DFT results

- Co3Ga4 in R-3m, (0001) surface, 12.8 Å film: r2SCAN+rVV10 E_vac − EF 4.85 eV
- monoclinic Au4Y in C2/m, #12, (001) face, 9.4-Å-thick slab: hybrid DFT (HSE06) E_vac − EF 4.69 eV